Calculated properties

| Compound | System | Theory | Remark | ¹⁷⁷Hf principal hyperfine coupling constant (smallest in magnitude) [MHz] | Intermediate-magnitude principal value of the ¹⁷⁷Hf hyperfine tensor [MHz] | Principal component of A(¹⁷⁷Hf) with the largest absolute value [MHz] |
|---|---|---|---|---|---|---|
| baddeleyite-type hafnium oxide | hafnium-site aluminum neighboring hafnium-site lanthanum, charge -1, spin 1/2, about C1 symmetry, nucleus: Hf with 7 O at 2.02 to 2.30 Å, 3.59 Å from the atom with the most spin | HSE06 | this charge is never the stable one; the isotropic part lacks core polarization | -6.61 | -8.44 | -8.97 |